Q: What does RPBE on r2SCAN geometries give for a Bi dopant on a N site (Bi_N) in tetragonal Nb₄N₃ [I4/mmm, tetragonal] (lowest of the nonequivalent sites, elemental-reference or zero-vacancy-energy bounds for the rich limits, equilibrium with other compounds disregarded) (remark: not checked against measurements)?
A: The heat of solution of bulk bismuth at the Nb-rich limit is 8.45 eV and the heat of solution of bulk bismuth at the N-rich limit is 10.28 eV.

Q: What does r2SCAN+rVV10 give for the polar Pca2₁ phase of ZrO₂ with 12.5 cat.% Ho and compensating vacancies on 3.12% of O sites (stress-free, Zr₂₈Ho₄O₆₂ SQS supercell, one configuration) (remark: a more distorted form of the stress-free polar phase is lower)?
A: The Born effective charge Z* of Ho (average) is 3.98 e, the Born effective charge Z* of Zr (average) is 5.30 e and the Born effective charge Z* of O (average) is -2.65 e.

Q: What does r²SCAN give for hexagonal Si (0001) [P6₃/mmc, hexagonal] (hexagonal-diamond structure, 19.0 Å slab, relaxed in the 1×1 cell, cut between atomic planes 2.37 Å apart, for the Si atom 0.71 Å below the outermost atom) (remark: may depend on the slab's thickness)?
A: The outward displacement from the ideal bulk position is 0.03 Å, the displacement parallel to the surface from the ideal bulk site is 0.00 Å, the net Bader charge is 0.15 e, the shortest Si-Si interatomic distance is 2.322 Å and the magnetic moment on the atom is 0.00 μ_B.

Q: What does rev-vdW-DF2 give for Mo_W in free-standing monolayer 2H-WSe₂ under 2% biaxial tensile strain (remark: not checked against measurements)?
A: The neutral-defect formation energy versus bcc Mo and bcc W is -0.39 eV.

Task: estimate the rev-vdW-DF2 result for hexagonal WS₂ [P6₃/mmc, hexagonal] (2H, tensile loading ∥ [2-1-10], uniaxial stress state).
Answer: true stress at 15% elongation 18.4 GPa

Q: What does r2SCAN ΔSCF on r2SCAN+rVV10 geometries give for a surface Al atom (bonded to 3 O, and to F of the adsorbate; 0.4 Å above the adsorbate-free surface's top heavy atom) beside reacted SF4 (split into F3S (on O) and F (on Al)) on clean (0001)-oriented α-Al₂O₃ surface (coverage 0.73 × 10¹⁴ cm⁻²) (remark: its lab check passed, but had no case like this; its calibration, in a metal, may not carry over; other products may be lower)?
A: The binding energy E_b of the aluminum 2p3/2 level with respect to the vacuum level of the surface without adsorbates (calibrated to one measured line) is 78.03 eV.

Task: estimate the ωB97M-V//r2SCAN+rVV10 result for octafluorocyclobutane adsorbed on bare AlN(10-10) (coverage 1.08 per nm², intact) (remark: not checked against measurements).
Answer: adsorption energy, negative when adsorption is favourable -0.65 eV

Task: estimate the r2SCAN+rVV10 result for the band of the symmetric N-C stretch of CH3 bonded to N (one mode per cell) at the reacting site after the step O-H* + O-Hf(C5H5)(NMe2)2* → (O)2Hf(C5H5)(NMe2)* + HNMe2 (earlier: HfCp(NMe2)3 binds at O-H and loses NMe2 as HNMe2) on OH-terminated amorphous SiO₂ (4.1 OH nm⁻²) (in-plane cell area of 1.5 nm²) (remark: one small patch, and a learned potential made the glass; the product may have lower forms).
Answer: d_avg of the bonds involved in the stretching mode 1.467 Å, k_∥ (Cartesian, interatomic, along the bond) 18.2 eV/Å² and portion of the band attributable to the stated motion 69 %

Q: What does r2SCAN+rVV10 give for a lone Sb ad-atom on Rh(100) (remark: not checked against measurements; the program warned about an electronic state)?
A: The adatom adsorption energy E_ads (gas-phase atom as zero, negative if bound) is -5.532 eV.

Task: estimate the r2SCAN on HSE06 geometries result for the Ta-Sc pair (Ta_Hf–Sc_Hf) in orthorhombic HfO₂ [Pca2₁, orthorhombic] (charge +1, spin 1/2, about C1 symmetry, nucleus: Hf with 7 O at 2.01 to 2.24 Å, 2.24 Å from the atom with the most spin) (remark: the electron may be partly the host's own; the isotropic part lacks core polarization).
Answer: isotropic hyperfine coupling constant of ¹⁷⁷Hf -15.1 MHz and ¹⁷⁷Hf anisotropic hyperfine parameter b (A∥ = a + 2b) -0.59 MHz

Task: estimate the optB88-vdW//rev-vdW-DF2 result for the splitting of surface-bound HCOOH into surface-bound CHOH and one oxygen adatom on iridium (211) precovered with methylcyclopentadienyl at an areal density of 1.6 nm⁻² (in-plane cell area 1.82 nm²) (remark: the same calculation in rev-vdW-DF2 missed its lab check on clean surfaces' barriers; any barrier to entering the layer is left out).
Answer: transition-state level on the energy profile, with the gas-phase reactant as zero -0.55 eV

Q: What does ωB97M-V/SMD//B3LYP-D4 give for the reaction of HF with Cd(OH)(H₂O)₂–SH (model compound for CdS) that cleaves the Cd–S linkage in aqueous solution (pathway with the entering group first bound to the metal, at 1 M etchant with 3 more explicit waters) (remark: this method missed its lab check; the metal has fewer neighbors than in many solids, so may react far more easily than its film; the metal may hold too few waters; ωB97M-V's barriers on metals are below measured ones)?
A: The Gibbs free energy barrier at 25 °C (largest rise from the reactants or any preceding minimum) is 63.9 kJ/mol and the log10 of the Eyring rate constant per bond (s⁻¹) at 25 °C and 1 M etchant is 1.6.